Calculated properties

[r2SCAN+rVV10] free-standing ZrO₂ slab (parent phase: polar orthorhombic Pca21, orientation: (011), cation layers: 8), ε_biaxial = -1.5%, bare slab, polar axis ∥ [001] (remark: not checked against measurements; it may have no barrier to the lower form; only metastable): avg. cation Bader charge, cation layer no. 7 from positive polar face = 2.66 e, avg. cation Bader charge, cation layer no. 8 from positive polar face = 2.62 e
[r2SCAN+rVV10] wurtzite ZnO (0001) slab model (space group P63mc, 10 cation layers, no substrate), 2×2 slab, F⁻ on the positive side and H⁺ on the negative side, each at a coverage of 2 per 36 Å² (remark: not checked against measurements): avg. cation Bader charge, cation layer no. 7 from positive polar face = 1.27 e, avg. cation Bader charge, cation layer no. 8 from positive polar face = 1.27 e, avg. cation Bader charge, cation layer no. 9 from positive polar face = 1.27 e, avg. cation Bader charge, cation layer no. 10 from positive polar face = 1.26 e
[r2SCAN+rVV10] free-standing Hf₀.₅Zr₀.₅O₂ slab (parent phase: polar orthorhombic Pca21, orientation: (111), cation layers: 10), polar axis along c, alternating Hf and Zr planes, clean surfaces (remark: not checked against measurements): avg. cation Bader charge, cation layer no. 7 from positive polar face = 2.67 e, avg. cation Bader charge, cation layer no. 8 from positive polar face = 2.67 e, avg. cation Bader charge, cation layer no. 9 from positive polar face = 2.68 e, avg. cation Bader charge, cation layer no. 10 from positive polar face = 2.64 e